{"compound": "single gas-phase pair of neutral S and Nb atoms", "system": "lowest electronic state found, spin-unrestricted", "method": "scalar-relativistic ωB97M-V", "remark": "unlike r2SCAN's", "net unpaired electron count at an internuclear distance of 0.25 Å": 1, "net unpaired electron count at an internuclear distance of 0.3 Å": 1, "net unpaired electron count at an internuclear distance of 0.35 Å": 1, "net unpaired electron count at an internuclear distance of 1.2 Å": 3}
{"compound": "Cl substituting for Cu at the (112)[1-10] symmetric tilt grain boundary in θ-CuAl2", "system": "substituting on the most compressed Cu site, one solute atom per 0.83 nm²", "method": "r2SCAN", "remark": "not checked against measurements; the solute relaxes over 1 Å off that site", "segregation energy relative to a substitutional site in bulk CuAl2 (negative = favorable segregation) [eV]": -0.32}
{"compound": "bare Cu(111) slab", "system": "pentanenitrile adsorbed, 0.88 nm² cell", "method": "r²SCAN+rVV10", "adsorption-induced dipole moment per cell, positive if its positive end points away from the surface [e Å]": 0.83, "Δφ on adsorption [eV]": -1.70, "ZPE correction to E_ads [eV]": 0.00, "adsorption entropy ΔS_ads at 250 °C and 1 bar, harmonic approximation [J/(mol K)]": -171}
{"compound": "amorphous Si3N4 with 4.3×10¹⁴ cm⁻² NH2 and 4.3×10¹⁴ cm⁻² NH", "system": "reaction Ru(tmm)(CO)3 → Ru(tmm)(CO)2* + CO (Ru(tmm)(CO)3 = tricarbonyl(trimethylenemethane)ruthenium) at a full inhibitor layer of butanoic acid (bound by nPrCOOH + NH2* → C4H7O2* + NH3; 4.3 per nm²), less one molecule per cell,, 1.16 nm² cell, gas at 10 Pa", "method": "transition-state theory on rev-vdW-DF2//r²SCAN+rVV10", "remark": "not checked against measurements; its edge-sharing tetrahedra may be unusually reactive; one patch of a glass that a learned potential made; the slab has a lower form; with estimated vibrations", "log10 of the surface reaction rate constant relative to the adsorbed state, k in s⁻¹, T = 250 °C": -8.2}
{"compound": "(001) face of bare monoclinic HfO2", "system": "ordered monolayer of the alcohol C18H38O (R-OH → RO* + H*, R = octadecyl, H* on a surface anion), 2.53 molecules per nm², 2 per cell", "method": "optB88-vdW on rev-vdW-DF2 geometries", "remark": "this kind of calculation missed its lab check; such changes were mostly too negative", "coating-induced work function change Δφ from the vacuum level shift under flat-band conditions [eV]": -1.14}
{"compound": "HfZrO4", "space_group": "Pc", "system": "interstitial N, polar orthorhombic phase, Hf and Zr in alternate (001) planes, charge 0, spin 1/2, about C1 symmetry, nucleus: O with 2 Zr at 2.01 to 2.22 Å and 1 Hf at 2.14 Å, 2.53 Å from the atom with the most spin", "method": "DD-PBE0 on HSE06 geometries", "remark": "the sign means little, as η is near 1", "C_Q(¹⁷O) [MHz]": 1.57}
{"compound": "diamond cubic Si", "system": "substitutional yttrium, net spin 0 μB at charge +1 and 1 μB at charge 0", "method": "r2SCAN", "remark": "this method missed its lab check", "charge-state transition level (0/+) referenced to the VBM [eV]": 0.14, "charge-state transition level (0/+) under the CBM [eV]": 0.64}
{"compound": "wurtzite AlN alloyed with Ca and Zr at 25% and 25% of the cation sites, respectively", "system": "stress-free, one quasi-random Al24Ca12Zr12N48 cell, uniform polarization reversal through the layered hexagonal structure", "method": "r²SCAN+rVV10", "remark": "not checked against measurements", "ferroelectric switching barrier [meV per formula unit]": 108.4, "E_reversed − E_initial (dopants fixed in place) [meV per formula unit]": -7.3, "ferroelectric polarization P_s along c, half of the total reversal 2P_s [μC/cm2]": 91.6}